PET-OMAD-S (machine-learned potential) predicts that BiIrSc [#216] has a shear modulus (Hill average) of 31.52 GPa, a Young's modulus (Hill average) of 86.60 GPa, an elastic constant C11 of 166.7 GPa, an elastic constant C12 of 88.31 GPa, an elastic constant C44 of 27.23 GPa and a Poisson's ratio (Hill average) of 0.374.

PET-OMAD-S (machine-learned potential) gives As2SSc6 [#12] a shear modulus (Hill average) of 46.25 GPa, a Young's modulus (Hill average) of 116.0 GPa, a Poisson's ratio (Hill average) of 0.254, a longitudinal speed of sound in a polycrystal of 5.761 km/s, a transverse speed of sound in a polycrystal of 3.308 km/s and an elastic Debye temperature of 404.9 K.

MACE-MPA-0 (machine-learned potential) gives Li2O6RuSn [#34] a shear modulus (Hill average) of 41.74 GPa, a Young's modulus (Hill average) of 108.1 GPa, a Poisson's ratio (Hill average) of 0.295, a longitudinal speed of sound in a polycrystal of 5.433 km/s, a transverse speed of sound in a polycrystal of 2.932 km/s and an elastic Debye temperature of 434.5 K.

EAM (force field) predicts that Ag5Al9Cu [#5] (remark: doubtful: it relaxed to a cell whose proportions differ from the given one's by over 8%) has a shear modulus (Hill average) of 32.83 GPa, a Young's modulus (Hill average) of 89.35 GPa, a highest zone-centre vibration of the computed cell of 275.2 cm⁻¹, an energy of mixing from Ag2Al3 and Cu2Al3 in the Immm structure of 2.399 meV/atom, a Poisson's ratio (Hill average) of 0.361 and a longitudinal speed of sound in a polycrystal of 5.138 km/s.

PET-OMat-S (machine-learned potential) gives ordered Pt2CuIn0.5Ga0.5 [#139] a shear modulus (Hill average) of 64.99 GPa, a Young's modulus (Hill average) of 173.6 GPa, a highest zone-centre vibration of the computed cell of 220.8 cm⁻¹, an energy of mixing from Pt2CuGa and Pt2CuIn in the P4/mmm structure of 18.88 meV/atom, a Poisson's ratio (Hill average) of 0.335 and a longitudinal speed of sound in a polycrystal of 4.186 km/s.

PET-OMat-S+D3(BJ) (machine-learned potential) gives Hg2MgSSe2 [#1] a shear modulus (Hill average) of 14.25 GPa, a Young's modulus (Hill average) of 39.05 GPa, a Poisson's ratio (Hill average) of 0.370, a longitudinal speed of sound in a polycrystal of 3.308 km/s, a transverse speed of sound in a polycrystal of 1.502 km/s and an elastic Debye temperature of 168.1 K.

PET-OMat-S (machine-learned potential) gives Br2ClCs2IPt [#6] a shear modulus (Hill average) of 4.51 GPa, a Young's modulus (Hill average) of 11.29 GPa, a highest zone-centre vibration of the computed cell of 287.5 cm⁻¹, an energy of mixing from Cs2PtCl2Br2 and Cs2PtI2Br2 in the Pmm2 structure of 1.528 meV/atom, a Poisson's ratio (Hill average) of 0.251 and a longitudinal speed of sound in a polycrystal of 1.818 km/s.

PET-OMAD-S (machine-learned potential) gives CuP2Zr [#129] a shear modulus (Hill average) of 69.85 GPa, a Young's modulus (Hill average) of 178.3 GPa, an elastic constant C11 of 230.3 GPa, an elastic constant C12 of 78.89 GPa, an elastic constant C13 of 92.96 GPa and an elastic constant C33 of 205.4 GPa.

SevenNet-l3i5 (machine-learned potential) gives Ga2Al3N4P [I-4m2] (remark: doubtful: it relaxed to a cell whose proportions differ from the given one's by over 8%) a shear modulus (Hill average) of 59.97 GPa, a Young's modulus (Hill average) of 157.9 GPa, an elastic constant C11 of 248.8 GPa, an elastic constant C12 of 57.94 GPa, an elastic constant C13 of 119.9 GPa and an elastic constant C33 of 200.4 GPa.

DFT (PBEsol) gives HgTlInPbBr4 [Cm] a shear modulus (Hill average) of 7.75 GPa, a Young's modulus (Hill average) of 20.56 GPa, an energy of mixing from HgTl2PbBr4 and HgIn2PbBr4 in the C2/m structure of -0.106 meV/atom, a Poisson's ratio (Hill average) of 0.327, a longitudinal speed of sound in a polycrystal of 2.094 km/s and a transverse speed of sound in a polycrystal of 1.062 km/s.

DFT (PBEsol) predicts that ordered Sc0.5In0.125Al0.375N [#160] has a shear modulus (Hill average) of 154.6 GPa, a Young's modulus (Hill average) of 376.2 GPa, an elastic constant C11 of 437.6 GPa and an elastic constant C12 of 127.6 GPa.

PET-OMat-S (machine-learned potential) predicts that IrSbP [P21/c] has a shear modulus (Hill average) of 87.35 GPa, a Young's modulus (Hill average) of 218.9 GPa, a Poisson's ratio (Hill average) of 0.253, a longitudinal speed of sound in a polycrystal of 5.123 km/s, a transverse speed of sound in a polycrystal of 2.946 km/s and an elastic Debye temperature of 365.2 K.

PET-MAD-S 1.6 (machine-learned potential) gives TiTa8 [I4/mmm] a shear modulus (Hill average) of 28.64 GPa, a Young's modulus (Hill average) of 80.13 GPa, an elastic constant C11 of 150.5 GPa, an elastic constant C12 of 122.9 GPa, an elastic constant C13 of 121.7 GPa and an elastic constant C33 of 155.2 GPa.

MACE-MPA-0 (machine-learned potential) predicts that Cd3SnTe4 [#221] has a shear modulus (Hill average) of 20.15 GPa, a Young's modulus (Hill average) of 52.06 GPa, a highest zone-centre vibration of the computed cell of 89.24 cm⁻¹, an energy of mixing from SnTe and CdTe in the Fm-3m structure of -7.724 meV/atom, a Poisson's ratio (Hill average) of 0.291 and a longitudinal speed of sound in a polycrystal of 3.183 km/s.

MACE-MPA-0+D3(BJ) (machine-learned potential) gives Rh4ScTe4Y3 [#215] a shear modulus (Hill average) of 45.07 GPa, a Young's modulus (Hill average) of 120.8 GPa, a highest zone-centre vibration of the computed cell of 198.2 cm⁻¹, an energy of mixing from ScRhTe and YRhTe in the F-43m structure of 4.177 meV/atom, a Poisson's ratio (Hill average) of 0.340 and a longitudinal speed of sound in a polycrystal of 4.883 km/s.

MACE-MPA-0+D3(BJ) (machine-learned potential) predicts that ordered Ga0.25In0.75Sb0.625P0.125As0.25 [#8] has a shear modulus (Hill average) of 19.32 GPa, a Young's modulus (Hill average) of 51.31 GPa, a highest zone-centre vibration of the computed cell of 299.0 cm⁻¹, an energy of mixing from GaIn3P3As and GaIn3Sb3As in the Pm structure of 7.303 meV/atom, a Poisson's ratio (Hill average) of 0.328 and a Vickers hardness (empirical estimate) of 2.918 GPa.